Within r2SCAN with HSE06 band edges, Zn_Mg in Mg3P2 [#206] (in the growth that favours it most) is found to have a formation energy with Fermi level in mid gap of 0.24 eV.
Mg_Pr in LiPrO2 [#14] was studied in r2SCAN with HSE06 band edges, where its zero phonon line (electron capture at charge 0) equals 4.13 eV, its relaxation energy (electron capture at charge 0) equals 1.33 eV, its mean phonon energy (electron capture at charge 0) equals 53 meV, its lower bound on the Huang Rhys factor (electron capture at charge 0) equals 25.0, its classical barrier to nonradiative capture (electron capture at charge 0) equals 1.48 eV and its emission peak if radiative (electron capture at charge 0) equals 2.80 eV.
Within HSE, a random alloy of Hf0.125Zr0.875SiO4 [I41/amd] is found to have a calculated band gap with spin-orbit coupling of 6.48 eV, a calculated least direct gap of 6.74 eV and a calculated gap bowing of 0.59 eV.
Within r²SCAN, La2NiRhGe4(001) [#38] (half a plane of Ge termination above La and, on the other side, half a plane of Ge termination above Ge and La) is found to have a mean surface energy of 1.39 J/m² and a mean tensile surface stress averaged over directions of 0.2 N/m.
Within HSE, MgHg2Se3(100) [#44] (MgHg2Se3 termination above MgHg2Se3, from the bulk band edges) is found to have an ionization energy of 6.08 eV.
Within r2SCAN+rVV10, NbTe4(110) [#130] (2 Te termination above Te) is found to have an outer atoms move out from slab middle (Te) of 0.01 Å.
F on S's site in Cu2CdGeTe3S [Cm] (in the growth that favours it most) was studied in r2SCAN+rVV10 with HSE06 band edges, where its formation energy with Fermi level at valence band top (charge +1) equals 1.34 eV and its formation energy with Fermi level at valence band top (charge -1) equals 2.00 eV.
ScSbSe3(001) [#11] (Se termination above Se and Sb, from the bulk band edges) was studied in r2SCAN+rVV10, where its electron affinity equals 4.60 eV.
Mn_Zn in CsErZnSe3 [#63] was studied in HSE (remark: 4f levels left out), where its transition level above valence band (0/-1) equals 3.05 eV and its transition level below conduction band (0/-1) equals 0.00 eV.
Within r2SCAN+U, Ag2CuFeF7(11-1) [#15] (Ag (out of Ag3Fe) termination above F and F, from the bulk band edges) is found to have an ionization energy of 6.59 eV.
The N_C–S_C pair in cubic diamond (C) was studied in HSE (remark: N_C–S_C(-1) has rearranged away from the named sites), where its binding energy (positive if they attract) (N_C(-1) + S_C(0) → N_C–S_C(-1)) equals 3.15 eV.
Within r²SCAN, BaCaCuO3(001) [#12] (Ba termination above O) (remark: The ionisation energy lies outside the usual range, so it may be wrong) is found to have a surface energy of 0.88 J/m2.
C5H5AgN2O2 [P21/c] was studied in r2SCAN+rVV10, where its calculated layer band gap equals 3.74 eV and its calculated layer least direct gap equals 3.97 eV.
SrGaAlTe4(210) [#125] (Te termination above Sr (out of SrGaAl), Te, Te, GaAl (out of SrGaAl) and Te) was studied in r2SCAN+rVV10, where its tensile surface stress averaged over directions equals 0.2 N/m.
Within r2SCAN+rVV10 with HSE06 band edges, Si_Al in AlPS4 [#112] is found to have an emission width at 300 K (hole capture at charge 0) of 0.60 eV.
Within r2SCAN+U, the (100) surface of CoB4O7 [Cmcm] (ending in O over B) is found to have a moment within spheres of topmost atoms (Co) of 2.59 μB.